When a surface Si atom (bonded to 2 Co and Si, and to O of the adsorbate; 0.1 Å above the adsorbate-free surface's top heavy atom) beside adsorbed atomic O on bare CoSi2(111), ending in a Si-Co-Si trilayer (coverage 0.91 per nm²) is calculated with r²SCAN+rVV10 (remark: a bond of the surface opens), the bond length d(Si-Co) is 2.21 Å, the Si-Si bond distance is 2.56 Å and the silicon–oxygen bond distance to the adsorbate is 1.71 Å.